Calculated properties

low-density amorphous InGaZnO₄ (5.53 g/cm³), In atom (bonded to 6 O; to 5 O without the defect; 3.19 Å from the defect) at an O vacancy holding one H (charge +1; as H on metal; the missing O was bonded to 2 In and 1 Zn; nearest metals In at 1.9 Å, In at 2.0 Å, In at 3.2 Å, Zn at 3.4 Å and In at 3.4 Å) | r²SCAN (remark: not checked against measurements; a learned potential made the glass; includes a lasting rearrangement of the glass; without the cell's charged background, about 0.2 eV higher per unit of positive charge; with the core hole its sign may differ) | initial-state In 1s binding-energy shift (relative to its element's mean in the defect-free film): -0.23 eV | initial-state In 1s binding-energy shift (relative to the same atom without the defect): -0.14 eV